r2SCAN predicts that Ru at the Ir position in Ti4MnIr (P4/mmm, No. 123) (1/4 substitution) has a density of states within about 0.4 eV of the Fermi level of 1.059 states/eV per atom, a spin polarisation near the Fermi level of -23.37 % and a largest spin moment on one atom of 1.627 μB.

r2SCAN gives HfZr2Fe (Cmc2_1, No. 36) a density of states within about 0.4 eV of the Fermi level of 1.141 states/eV per atom and an energy of mixing from Zr3Fe and Hf3Fe in the Cmcm structure of -1.066 meV/atom.

r2SCAN gives ZrV3Mo2Ge4 (Amm2, No. 38) a density of states within about 0.4 eV of the Fermi level of 0.751 states/eV per atom, a shear modulus (Hill average) of 90.68 GPa, a Young's modulus (Hill average) of 232.7 GPa, an energy of mixing from V2MoGe2 and Zr2MoGe2 in the P4/mbm structure of 50.49 meV/atom, a Poisson's ratio (Hill average) of 0.283 and a longitudinal speed of sound in a polycrystal of 6.165 km/s.

PBEsol gives Nb3W6Ta2Mo (Immm) a density of states within about 0.4 eV of the Fermi level of 0.568 states/eV per atom, a shear modulus (Hill average) of 104.3 GPa, a Young's modulus (Hill average) of 276.6 GPa, a highest zone-centre vibration of the computed cell of 263.9 cm⁻¹, an energy of mixing from NbW2Mo and NbW2Ta in the Immm structure of -6.926 meV/atom and a Poisson's ratio (Hill average) of 0.326.